Simulation summary

Formula; Functional; Remark; Binding energy of the free neutral atom to the sheet (positive if bound) [eV]
silver ad-atom on a free-standing InSe sheet one layer thick; r²SCAN+rVV10; not checked against measurements; 0.94
Nb atom at an interstitial site inside a suspended 2H-WS2 monolayer; r²SCAN+rVV10; "the same atoms are lower as another defect; not checked against measurements"; 1.61
interstitial H inside the layer in free-standing monolayer 1T-PtS2; rev-vdW-DF2; "the same atoms are lower as another defect; not checked against measurements"; -0.28
extra Al atom on the S side of free-standing Janus monolayer WSSe in the 2H phase; rev-vdW-DF2; "depends on the cell's size; not checked against measurements"; 1.42
Al atom at an interstitial site inside a suspended 2H-MoSe2 monolayer; r²SCAN+rVV10; "the same atoms are lower as another defect; not checked against measurements"; -0.02
freestanding 1T-HfS2 monolayer with one Sn adatom; HSE; "depends on the cell's size; not checked against measurements"; 1.44